Computed values

According to PBE, ScPb<sub>2</sub>SbO<sub>6</sub> (#123) (at p = 8 GPa) has a lattice parameter a of 5.687 Å, a unit-cell parameter c of 4.051 Å, a density ρ of 8.580 g cm⁻³, an average distance from each atom to its closest neighbor of 2.149 Å, a shortest Sb nearest-neighbour distance of 1.946 Å and a longest Sb bond length in the first coordination shell of 2.026 Å. According to rev-vdW-DF2, ScGe2SbTe5 (P3m1) (+0.5% uniaxial strain along [1-100]) has a lattice parameter a of 4.229 Å, a unit-cell parameter c of 17.04 Å, a density ρ of 5.998 g cm⁻³, an average distance from each atom to its closest neighbor of 2.931 Å, a shortest Sc nearest-neighbour distance of 2.887 Å and a longest Sc bond length in the first coordination shell of 3.023 Å. At the PBEsol level, AlBN<sub>2</sub> (#26) shows a lattice parameter a of 2.817 Å, a unit-cell edge length b of 5.014 Å, a unit-cell parameter c of 4.556 Å, a density ρ of 3.396 g cm⁻³, an average distance from each atom to its closest neighbor of 1.657 Å and a shortest Al nearest-neighbour distance of 1.841 Å. At the PBEsol level, a freestanding sheet of ordered W<sub>0.5</sub>Mo<sub>0.5</sub>S<sub>2</sub> shows a lattice parameter a of 3.144 Å, a unit-cell edge length b of 5.446 Å, an average distance from each atom to its closest neighbor of 2.393 Å, an out-of-plane distance between the outermost atoms of 3.124 Å, a shortest Mo nearest-neighbour distance of 2.393 Å and a longest Mo bond length in the first coordination shell of 2.398 Å. According to PBEsol, La<sub>3</sub>FeAl<sub>2</sub>O<sub>9</sub> (#123) (uniaxial strain ∥ [001]: -2%) has a lattice parameter a of 3.805 Å, a unit-cell parameter c of 11.19 Å, a density ρ of 6.874 g cm⁻³, an average distance from each atom to its closest neighbor of 2.035 Å, a shortest Fe nearest-neighbour distance of 1.899 Å and a longest Fe bond length in the first coordination shell of 1.903 Å. According to PBE, Pt<sub>3</sub>Cu (#47) has a lattice parameter a of 2.764 Å, a unit-cell edge length b of 3.907 Å, a unit-cell parameter c of 5.483 Å, a density ρ of 18.19 g cm⁻³, an average distance from each atom to its closest neighbor of 2.709 Å and a shortest Pt nearest-neighbour distance of 2.676 Å. At the PBEsol level, FeCo3 (Pmm2) (-0.5% biaxial strain in the (001) plane) shows a lattice parameter a of 2.455 Å, a unit-cell edge length b of 4.027 Å, a unit-cell parameter c of 4.289 Å, a density ρ of 9.111 g cm⁻³, an average distance from each atom to its closest neighbor of 2.455 Å and a shortest Co nearest-neighbour distance of 2.455 Å. At the PBEsol level, Au<sub>3</sub>PdCu<sub>4</sub>Sn<sub>4</sub> (#38) (uniaxial strain ∥ [100]: -2.25%) shows a lattice parameter a of 5.553 Å, a unit-cell edge length b of 5.683 Å, a unit-cell parameter c of 13.07 Å, a density ρ of 11.49 g cm⁻³, an average distance from each atom to its closest neighbor of 2.656 Å and a shortest Sn nearest-neighbour distance of 2.668 Å.